Computed values

| Formula | Symmetry | System | Theory | Result |
|---|---|---|---|---|
| TiCaTeO<sub>6</sub> | #149 | - | HSE06 | enthalpy of formation -2.31 eV atom⁻¹ |
| La<sub>2</sub>Se<sub>3</sub>O<sub>10</sub> | #15 | - | r2SCAN | enthalpy of formation -1.94 eV atom⁻¹ |
| Mo3AlGe5 | C2 | no spin | r2SCAN | enthalpy of formation -0.14 eV atom⁻¹ |
| SnGaNaP<sub>2</sub>(0001) | #186 | - | r2SCAN | surface energy 0.55 J/m2 |
| Nb2Cr2C3 | C2/m | (201) surface | r2SCAN | surface energy 1.99 J/m2 |
| ZrZn3 | P63/mmc | - | PBEsol | bulk modulus B<sub>0</sub> 115 GPa |
| BeS | P42/mnm | (110) surface | r2SCAN+rVV10 | surface energy 0.73 J/m2 |
| FeTaO4 | I41md | - | derived from displacements and Berry phases for the dielectric response (r2SCAN+U) | mean polar phonon frequency 163 cm-1 |
| Pd<sub>2</sub>BaGe<sub>2</sub> | #139 | - | r2SCAN | bulk modulus B<sub>0</sub> 50 GPa |
| Cu<sub>6</sub>PdMn | #225 | double counting: fixed, bands: r2scan, kelvin: 600 | r2SCAN+DMFT at 600 K with a fixed double counting, paramagnetic, with an assumed rate for phonons | ρ<sub>DMFT</sub>(600 K) 57 μΩ-cm |
| RbBa2Bi2O7 | I4/mmm | - | r2SCAN | bulk modulus B<sub>0</sub> 99 GPa |
| VAlO<sub>4</sub> | #63 | - | r2SCAN | bulk modulus B<sub>0</sub> 122 GPa |